formula  space group  system  method  remark  result  expt.
Y$_{5}$Ni$_{2}$Te  Fmmm  Se$_{\mathrm{Te}}$, substituted fraction x = 1/4  SevenNet-0 (machine-learned potential)  -  substitutional energy -0.10 eV  -
LaAl$_{2}$Ge$_{2}$  -  (11$\bar{2}$0) thin film, thickness ≈ 8 Å, Sr substituted for the outermost La  PBEsol  -  mean distance to the closest neighbouring atom 2.622 Å; vertical distance between the top and bottom atoms 6.691 Å; nearest-neighbor distance between a substituted site and the rest of the film 3.065 Å  -
CrSi (chromium monosilicide)  P4/nmm  -  r2SCAN  -  cell parameter a 3.006 Å; cell parameter along the c axis 5.119 Å; mass per unit volume 5.750 g/cm^3; mean distance to the closest neighbouring atom 2.423 Å; min. internuclear distance 2.423 Å  CrSi (cubic, P213): density 5.43 g/cm³ (theoretical density)
ZrFe3B2  P6/mmm  Cr substituting for Fe, 1 in 18  SOGGA  -  density of states N(E) averaged over approximately E$_{F}$ ± 0.4 eV 0.775 states/eV per atom; near-E$_{F}$ spin polarization -37.73 %; cell spin magnetic moment 19.55 Bohr magnetons; maximum atom-resolved spin moment 1.282 Bohr magnetons  -
LiMgBN2  I-4m2  neutral Mg vacancy, 45-atom cell  LDA  doubtful  cell spin magnetic moment 0.282 Bohr magnetons; maximum atom-resolved spin moment 0.026 Bohr magnetons  -
Mg3Y2  P4/mmm  (110) surface, 7.9 Å film  HSEsol  -  E$_{vac}$ − E$_{F}$ 3.68 eV  -
Mg$_{2}$IrAl$_{3}$  R$\bar{3}$m  Ag$_{\mathrm{Ir}}$, substituted fraction x = 1/8  HISS  -  density of states N(E) averaged over approximately E$_{F}$ ± 0.4 eV 0.284 states/eV per atom  -
AlBAs$_{2}$  R3m  As$_{\mathrm{Al}}^{×}$ (site 2 of 2), 72-atom supercell, referenced to the pure elements  PET-OMat-S (machine-learned potential)  -  formation enthalpy 1.84 eV  -
(11$\bar{2}$0) CoPtNi$_{3}$ surface  R3m  6.4 Å thick film  HSEsol  -  magnetic moment 1.02 μ_B/atom  -
Sc5Ga3  C2/m  Al substituting for Ga (site 2 of 2), 1 in 12  r2SCAN  -  density of states N(E) averaged over approximately E$_{F}$ ± 0.4 eV 0.819 states/eV per atom  -
BaNb$_{2}$O$_{6}$ (barium metaniobate)  Pbam  (100) surface plane, 12.1 Å thick film  HSE06  -  ionization potential 6.80 eV  -
La$_{3}$In$_{5}$  Cmcm  -  r²SCAN+SOC  -  density of states N(E) averaged over approximately E$_{F}$ ± 0.4 eV 0.685 states/eV per atom  -
Hf$_{5}$Ga$_{6}$  Cmmm  V$_{\mathrm{Hf}}^{×}$ (site 2 of 3), 44-atom host supercell, Hf-rich regime  r2SCAN  -  formation enthalpy 3.31 eV  -
InAl$_{4}$P$_{4}$As  Imm2  -  HISS  -  calculated widest band gap in the vicinity of the Fermi level 2.201 eV; calculated E$_{gap}$ (HOMO-LUMO) 2.201 eV  -
Ca$_{4}$S$_{3}$  R$\bar{3}$m  -  PET-OMat-S (machine-learned potential)  -  minimum optical phonon frequency ω$_{min}$ at the Γ point (imaginary modes negative) 77.20 cm⁻¹  -
MnAu$_{2}$Al  P4/mmm  V$_{\mathrm{Au}}^{×}$, 32 atoms per supercell  r²SCAN+rVV10  not the ground state  density of states N(E) averaged over approximately E$_{F}$ ± 0.4 eV 0.389 states/eV per atom; near-E$_{F}$ spin polarization -24.06 %; cell spin magnetic moment 33.92 Bohr magnetons; maximum atom-resolved spin moment 4.260 Bohr magnetons  -
Bi$_{4}$SeS$_{2}$  R$\bar{3}$m  S$_{\mathrm{Se}}^{×}$, 28 atoms per supercell  rMGGAC  -  density of states N(E) averaged over approximately E$_{F}$ ± 0.4 eV 0.158 states/eV per atom  -
MgZn$_{3}$Se$_{2}$TeS  Cm  -  rev-vdW-DF2  doubtful: it includes the strain energy of another functional's geometry  formation energy from the elements -0.77 eV atom⁻¹  -
InSbSe  Pm  2D sheet, N = 2 layers  r²SCAN+D3(BJ)  doubtful  EA 3.63 eV  -
ScTiIr  P31m  Hf$_{\mathrm{Ti}}$, substituted fraction x = 1/9  r2SCAN  -  density of states N(E) averaged over approximately E$_{F}$ ± 0.4 eV 0.972 states/eV per atom  -
(100) IrZn$_{8}$ surface  I4/mmm  4.1 Å thick film  r2SCAN  -  E$_{vac}$ − E$_{F}$ 4.06 eV  -
Mg2AgGa8  P4/mmm  neutral Ag-on-Ga antisite (site 2 of 3), 33-atom cell  r2SCAN  -  mean outward relaxation of the nearest neighbours around the defect -0.004 Å; largest displacement of a host atom 0.068 Å  -
(11$\bar{2}$0) RbErO$_{2}$ surface  R$\bar{3}$m  5.2 Å thick film  PBEsol  -  mean distance to the closest neighbouring atom 2.347 Å; extent of the slab's atomic coordinates along the surface normal 4.038 Å; min. internuclear distance 2.122 Å  -
(110) IrCo$_{2}$Al surface  P4/mmm  9.2 Å thick film  LDA  doubtful  E$_{vac}$ − E$_{F}$ 4.91 eV  -